Computed values

amorphous In-Ga-Zn oxide (In:Ga:Zn = 2:1:2), H atom (of a hydroxyl; nearest O at 0.989 and 1.64 Å; its O has Zn at 2.04 Å (which has 5 O), Zn at 2.08 Å (4 O), In at 2.26 Å (5 O)) at interstitial H (charge -1; as a hydroxyl; nearest metals Zn at 2.4 Å, Zn at 2.5 Å, In at 2.7 Å, In at 2.9 Å and In at 3.0 Å) by LAK on r²SCAN geometries (remark: such values missed their lab check, which had only other elements; a learned potential made the glass; it may ionize in a larger cell; metals trap two of the electrons, and in HSE06 such forms are almost never as stable as charge +1; includes a lasting rearrangement of the glass) -> ²H C_Q 0.216 MHz, EFG asymmetry parameter η 0.05
ZrO₂ (Pca2₁), (011)-oriented layer strained biaxially by -3%, whole-crystal polarization flip in which oxygen goes through the planes of metal atoms, by way of Pbcm by LDA (remark: not checked against measurements) -> polarisation switching barrier 117.5 meV per formula unit, P_s = ΔP/2 along the c axis 65.3 μC cm⁻²
amorphous-phase Y₂Si₂O₇, one N2 molecule, at one cell's bottleneck, in a ring of 4 Y, 2 Si and 6 O atoms, centred 1.15 Å from the nearest atom of the undisturbed glass, closest contact N to O 2.32 Å, at the transition state by r²SCAN+rVV10 (remark: a learned potential made the glass; bonds of the glass change; a lower path may be missing) -> net molecular charge (Bader) -0.10 e, bond length of the molecule 1.117 Å, maximum host-atom displacement 1.65 Å, glass strain energy 1.75 eV
amorphous-phase GeSe, reaction Ge-Ge + H2S → Ge-SH + H-Ge of one molecule with one Ge-Ge bond, at one 2.59 Å bond selected for low transition-state energy, attacked Ge coordinated by 3 Se and 1 Ge, leaving Ge by 2 Se and 2 Ge, its other bonds at 95°, 100° and 168° to the breaking bond by r²SCAN+rVV10 (remark: not checked against measurements; a learned potential made the glass) -> energy of the pre-reaction complex relative to the gas-phase molecule and the bare glass 0.09 eV
freestanding (100)-oriented HfO₂ thin film 6 cation layers thick, cut from the ferroelectric orthorhombic Pca2_1 phase, bulk P ∥ c, clean slab by PBEsol on r²SCAN+rVV10 geometries (remark: not checked against measurements; it may have no barrier to the lower form; only metastable) -> surface formation energy (mean of both faces) 1.6 J/m^2, energy with respect to the bulk monoclinic (P21/c) phase 489.2 meV per cation, absolute vacuum-level difference between the two surfaces 0.00 eV
amorphous mixed oxide of indium, gallium and zinc in the atomic proportions 3:2:1, O atom (bonded to 2 Ga and 2 Zn; 2.31 Å from the defect) at an O vacancy (charge +2; the missing O was bonded to 2 In, 1 Ga and 1 Zn; nearest metals In at 2.3 Å, In at 2.3 Å, Ga at 2.3 Å, Zn at 2.4 Å and Ga at 3.6 Å) by LAK on r²SCAN geometries (remark: such values missed their lab check; a learned potential made the glass; includes a lasting rearrangement of the glass) -> C_Q(¹⁷O) -1.83 MHz
Al(CH3CH(CH2)CH3)3 adsorbed on Al/Cu-terminated θ-CuAl2(101) by RPBE//rev-vdW-DF2 (remark: the same calculation in rev-vdW-DF2 missed its lab check; some starts fell apart, so it may be short-lived) -> chemisorption or physisorption energy (negative if bound) 0.48 eV, formation energy relative to Al(s), CH₄(g) and H₂(g) 10.13 eV
low-density amorphous InGaZnO₄ (5.24 g/cm³), O atom (neighbours Ga at 1.83 Å (which has 4 O), Zn at 1.99 Å (4 O), In at 2.04 Å (5 O)), defect-free quenched model 7 in its rearranged, lower-energy state, convolved with a 1 eV broadening function, energy axis calibrated on the observed ZnO peak by r²SCAN with half a core hole (remark: not checked against measurements; a learned potential made the glass) -> oxygen K-edge photoabsorption cross section at peak 1 of 3 0.97 Mb, cross section at the 2nd of 3 maxima in the O K-edge NEXAFS 0.89 Mb, σ_peak (O K-edge XAS, peak 3 of 3) 0.90 Mb
adsorbate-free HfN(100), recoil ejection of Hf from the surface, outward normal impulse on the hafnium atom, bound to the surface via 5 nitrogen neighbors and recessed 0.14 Å from the highest atom, recoil energy 10.5 eV, one trajectory in a 0.82 nm² cell at 0 K by r²SCAN molecular dynamics -> change in potential energy ΔU at t = 16.08 fs 0.79 eV, change in potential energy ΔU at t = 32.89 fs 2.34 eV, change in potential energy ΔU at t = 49.74 fs 4.44 eV, change in potential energy ΔU at t = 72.19 fs 6.12 eV, change in potential energy ΔU at t = 103.07 fs 7.11 eV, change in potential energy ΔU at t = 136.75 fs 8.12 eV
cubic NbN (space group Fm3̄m, no. 225), hydrostatic pressure fixed at 8 GPa by RPBE (remark: in r2SCAN the structure is unstable, or nearly so, even before it's strained) -> a-axis lattice constant 4.404 Å [experiment: NbN (NaCl type (B1), Fm-3m) at ambient pressure: a = 4.41 Å]
a single Pd adatom on bare rutile TiO2(110), unreacted with the surface by r²SCAN+rVV10 (remark: this method missed its lab check; depends on the slab's thickness) -> adatom binding energy E_b, free-atom reference (positive = bound) 2.00 eV
cubic RuAl (space group Pm3̄m, no. 221), randomly distributed substitutional Zn on Ru sites, 12% of Ru sites, equivalent to 6.1 per 100 total lattice sites, no thermal vibrations, isotropic average by r²SCAN + Kubo-Greenwood on PBEsol geometries -> ρ_res 40.0 μΩ cm, ratio of residual resistivity ρ_0 to defect content 6.5 μΩ cm per % of sites
reaction Ir(MeCp)(cod)* → Ir(cyclo[CCH2CH2CHCHCH2CH2CH])(MeCp)* + H* on Ir(111) precovered with 5.6 CO per nm², 1.61 nm² cell, cod: 1,5-cyclooctadiene by rev-vdW-DF2 (remark: this method missed its lab check on clean surfaces' barriers; the clean surface's value is doubtful) -> ΔΔE_TS (covered − clean, each vs. gas phase) 0.53 eV
NH₂OH-induced Sn-O bond rupture in the Sn(OH)₃-OSn(OH)₃ cluster model of SnO₂ in aqueous media with the reagent's O as the donor atom, 1 M etchant, 3 more waters treated explicitly, bond from the metal to the incoming group forms first by r²SCAN-D4/SMD//B3LYP-D4 (remark: this method missed its lab check; the change with temperature is unreliable; the metal has fewer neighbors than in many solids, so may react far more easily than its film; the metal may hold too few waters; ωB97M-V's barriers on metals are below measured ones; forms with a further bridge, which can be much lower, were left out) -> base-10 logarithm of the per-bond Eyring rate in s⁻¹ at 80 °C and an etchant concentration of 1 mol L⁻¹ 6.9
zinc blende AlP, Mn incorporated on the Al sublattice by HSE (remark: less sure for a partly filled d or f shell; this method missed its lab check) -> E(+1/0) - E_VBM 0.16 eV, E_CBM - E(+1/0) 2.12 eV, E(0/−1) - E_VBM 0.67 eV, E_CBM - E(0/−1) 1.61 eV
amorphous mixed oxide of indium, gallium and zinc in the atomic proportions 1:2:1, O atom (neighbours Ga at 1.85 Å (which has 4 O), Ga at 1.95 Å (4 O), Ga at 1.97 Å (4 O); 2.09 Å from the defect) at an O vacancy (charge +2; the missing O was bonded to 2 Ga and 1 Zn; nearest metals Ga at 1.9 Å, Zn at 2.3 Å, Ga at 2.6 Å, Zn at 3.2 Å and Zn at 3.2 Å) by r²SCAN with a full core hole (remark: such values missed their lab check; a learned potential made the glass) -> O K-edge absorption onset shift relative to the same atom without the defect -0.67 eV, O K-edge XAS centroid shift vs. the same atom in the defect-free structure -0.22 eV
amorphous In-Ga-Zn oxide (In:Ga:Zn = 1:3:2), O atom (neighbours Ga at 1.85 Å (which has 4 O), Ga at 1.88 Å (4 O), Zn at 1.96 Å (4 O); 3.54 Å from the defect) at an O vacancy (charge 0; the missing O was bonded to 1 Ga and 3 Zn; nearest metals Zn at 1.2 Å, Ga at 1.4 Å, Zn at 3.0 Å, Zn at 3.2 Å and Ga at 3.2 Å) by LAK with a full core hole on r²SCAN geometries (remark: such values missed their lab check; a learned potential made the glass; includes a lasting rearrangement of the glass) -> O K-edge absorption onset shift relative to the same atom without the defect -0.10 eV, O K-edge XAS centroid shift vs. the same atom in the defect-free structure 0.33 eV
Pd5 on θ-TaN(0001) terminated by a full NH layer in place of the next N, energetically preferred 3D or upright adsorption geometry by GGA-PBEsol (remark: an idealized termination) -> shortest Pd-Pd internuclear distance in the cluster 2.54 Å, nearest-neighbour distance to surface H 2.01 Å, net atomic charge summed over the cluster, Bader method 0.01 e, net spin magnetization of the cluster by Hirshfeld partitioning 0.6 Bohr magnetons, adhesion energy relative to the free cluster frozen in its supported geometry (positive = bound) 2.05 eV
SiCl₄* dissociation to SiCl₃* + Cl* over Cl-precovered (4.8 nm⁻²), Si-terminated tetragonal WSi₂(112), 1.24 nm² surface supercell by optB88-vdW//rev-vdW-DF2 (remark: the same calculation in rev-vdW-DF2 missed its lab check on clean surfaces' barriers; the surface itself rearranges; the layer rearranges into a higher form than its reference, and a lower one may exist; the barrier may be too high, as the path starts above the reactants' lowest state) -> reverse activation barrier from the separately adsorbed products 1.88 eV
orthorhombic TiSi (space group Pnma, no. 62), vacancy-mediated Pt diffusion, substituting for Ti, with an Ti vacancy partner, cell setting b < c < a by r²SCAN -> Bader charge of Pt in the lowest-energy configuration -1.10 e, magnetic moment of the platinum atom in the minimum-energy configuration 0 Bohr magnetons, relaxation volume in the lowest-energy state -2.7 Å3, minimum Pt-Si distance in the ground state 2.43 Å, minimum Pt-Ti distance in the ground state 3.15 Å
clean (001)-oriented C54 TiSi₂ surface, Cl atom (in Cl4W; bonded to W, and to Ti of the surface; one of 4 alike) of reacted WCl5 (split into Cl4W (on Si and Ti) and Cl (on Ti)), adsorbed at a surface density of 0.64 × 10¹⁴ per cm² by PBEsol ΔSCF on r²SCAN+rVV10 geometries (remark: not checked against measurements; the thin slab distorts; the surface is metastable, as it has a lower form; other products may be lower) -> Cl 2p3/2 BE shift (after adding the work function of the surface without adsorbates, reference: Cl attached to H in HCl vapor) -4.57 eV
cubic Mo₃Si (space group Pm3̄n, no. 223), cadmium impurity atoms dissolved, chemical potentials bounded by the elemental phases or spontaneous vacancy formation, competing compounds not considered by r²SCAN (remark: not checked against measurements; this route is in doubt) -> activation energy for interstitial diffusion at equilibrium under Mo-rich conditions, referenced to the most stable site 9.02 eV, activation energy for interstitial diffusion at equilibrium under Si-rich conditions, referenced to the most stable site 7.70 eV
ZrF₄ (β polymorph), (1̄11) surface, reaction ZrI3* + F* → Zr vacancy + ZrFI3(g) at a top Zr atom (originally bonded to 6 F), surface unit cell of 1.80 nm² by ωB97M-V//r²SCAN+rVV10 (remark: not checked against measurements) -> desorption energy of the etching product 1.88 eV
the reaction SiClF3* → SiClF2* + F* on Co/Si-terminated CoSi2(110) by harmonic transition-state theory on r²SCAN+rVV10//rev-vdW-DF2 (remark: the same calculation in rev-vdW-DF2 missed its lab check on barriers; DFT didn't follow the whole path) -> log10 of the forward rate coefficient in s⁻¹ at 200 °C 3.2, log10 of the forward rate coefficient in s⁻¹ at 300 °C 4.7, log10 of the forward rate coefficient in s⁻¹ at 400 °C 5.7, 300 °C reverse rate constant per site at unit coverages, log10(k/s⁻¹) 1.0, log₁₀ of the surface reaction probability per collision from the gas phase at 300 °C -8.0